DFT results

Q: What does r2SCAN give for a Zn atom (bonded to 3 O at 1.87 to 1.95 Å) in amorphous Ga-Zn oxide (Ga:Zn = 1:2) (defect-free, quenched sample 4) (remark: such values missed their lab check; a learned potential made the glass)?
A: The quadrupole coupling C_Q of ⁶⁷Zn is 48.4 MHz and the field-gradient asymmetry η is 0.53.

Task: estimate the HSE06 on r2SCAN geometries result for an O atom (neighbours Ga at 1.82 Å (which has 4 O), In at 2.11 Å (5 O), In at 2.18 Å (5 O); 3.09 Å from the defect) at an O vacancy (charge 0; the missing O was bonded to 2 In and 1 Ga; nearest metals Zn at 1.5 Å, Ga at 1.8 Å, In at 2.2 Å, In at 2.4 Å and In at 3.7 Å) in amorphous InGaZnO_x (In/Ga/Zn molar ratio 1/2/1) (remark: such values missed their lab check; a learned potential made the glass).
Answer: quadrupole coupling C_Q of ¹⁷O 6.64 MHz and field-gradient asymmetry η 0.30

Q: What does RPBE on r2SCAN geometries give for one impact of a neutral 5 eV O atom on amorphous SiO₂ (1.4 free OH nm⁻²) (0 K slab, normal-incidence trajectory whose line lies 0.34 Å from O 0.6 Å under the top and 1.46 Å from Si 1.2 Å under the top) (remark: not checked against measurements; one trajectory, not a mean; a learned potential made the glass)?
A: The lasting energy change (of the relaxed slab holding the O and whatever left it, at rest, over the untouched slab and the free projectile) is -2.11 eV.

Q: What does HSE06 on r2SCAN geometries give for an O atom (bonded to 3 Ga at 1.82 to 1.89 Å) (the lower in coupling of 2 such) in non-crystalline In-Ga oxide of metal composition In:Ga = 1:5 (non-defective cell, melt-quench realization 8) (remark: such values missed their lab check; a learned potential made the glass)?
A: The quadrupole coupling C_Q of ¹⁷O is 5.05 MHz.

Task: estimate the r2SCAN with a full core hole result for an O atom (of a hydroxyl; neighbours In at 2.23 Å (which has 5 O), In at 2.23 Å (5 O), In at 2.27 Å (6 O); H at 0.988 Å; 0.99 Å from the defect) at interstitial H (charge +1; as a hydroxyl; nearest metals In at 2.6 Å, In at 2.8 Å, In at 2.9 Å, In at 2.9 Å and In at 3.1 Å) in non-crystalline In-Zn oxide of metal composition In:Zn = 5:1 (remark: such values missed their lab check; a learned potential made the glass).
Answer: shift of the onset of the O K-edge absorption (relative to the same atom without the defect) 2.33 eV and shift of the centroid of the O K-edge absorption (relative to the same atom without the defect) 1.01 eV

Q: What does r2SCAN-D4/SMD//B3LYP-D4 give for cleavage of the aluminum-nitrogen (Al-N) bond of the AlN model cluster Al(NH₂)₂(NH₃)-NHAl(NH₂)₂(NH₃) by H₂O₂ in water, the O-O bond of H₂O₂ remaining whole (microsolvated by 3 extra waters, 1 mol/L etchant, metal binds the entering ligand first) (remark: this method missed its lab check; the change with temperature is unreliable; the metal has fewer neighbors than in many solids, so may react far more easily than its film; the metal may hold too few waters; ωB97M-V's barriers on metals are below measured ones; forms with a further bridge, which can be much lower, were left out)?
A: The log10 of the Eyring rate per bond in s⁻¹ (80 °C, 1 mol/L of etchant) is 5.0.

Task: estimate the r2SCAN result for a Zn atom (bonded to 5 O; 3.49 Å from the defect) at interstitial H (charge -1; as H on metal; nearest metals Zn at 1.9 Å, In at 1.9 Å, Zn at 1.9 Å, Zn at 3.2 Å and Zn at 3.2 Å) in non-crystalline In-Zn oxide of metal composition In:Zn = 1:2 (remark: such values missed their lab check; a learned potential made the glass; usually not the lowest form at this charge; includes a lasting rearrangement of the glass).
Answer: quadrupole coupling C_Q of ⁶⁷Zn 24.2 MHz and field-gradient asymmetry η 0.20

Q: What does HSE06 give for C on O's site next to Mg on Hf's site in HfO2 (Pca21) (charge +1, spin 1/2, on the O site with 3 Hf at a mean 2.10 Å, about C1 symmetry, nucleus: Hf with 7 O at 2.10 to 2.29 Å, 2.99 Å from the atom with the most spin) (remark: the electron may be partly the host's own; the isotropic part lacks core polarization)?
A: The isotropic ¹⁷⁷Hf hyperfine coupling a is 36.9 MHz and the axial ¹⁷⁷Hf hyperfine coupling b (A∥ = a + 2b) is 1.94 MHz.

Q: What does rev-vdW-DF2 give for the reaction CH2C(O)CHC(CH2)O* → CH2C(O)CHC(CH)O* + H* on Rh(100) (remark: this method missed its lab check)?
A: The activation barrier from the adsorbed reactant is 0.77 eV.

Q: What does r2SCAN on HSE06 geometries give for substitutional gold paired with substitutional bismuth in diamond cubic silicon (Fd3̄m, cubic) (charge +1, spin 3/2, about C3v symmetry, nucleus: Si with 4 Si at 2.35 to 2.36 Å, 5.69 Å from the atom with the most spin, mean of 3 alike) (remark: the ground state is unsure; the isotropic part lacks core polarization)?
A: The isotropic ²⁹Si hyperfine coupling a is -7.94 MHz and the axial ²⁹Si hyperfine coupling b (A∥ = a + 2b) is -1.79 MHz.

Task: estimate the ωB97X-D3(BJ) result for gaseous Fe(C2Me2)(CO)4 (name: (2-butyne)tetracarbonyliron).
Answer: shortest Fe-C distance (center to ligand) 1.796 Å, longest Fe-C distance (center to ligand) 2.078 Å, smallest C-Fe-C angle 92 degrees, largest C-Fe-C angle 171 degrees, smallest C-Fe-C2Me2 angle 86 degrees and largest C-Fe-C2Me2 angle 124 degrees

Q: What does rev-vdW-DF2 give for the elementary step Mo(PF₃)₆* → Mo(PF₃)₅* + PF₃* on Mo(110) in the presence of 1.7 preadsorbed PF₃ per nm² (A = 1.75 nm²) (remark: this method missed its lab check on clean surfaces' barriers; a lower path, on which other bonds change too, may exist; only an estimate, as no saddle converged)?
A: The activation barrier from the adsorbed reactant is 1.31 eV and the energy of the transition state relative to the gas-phase reactant is 0.70 eV.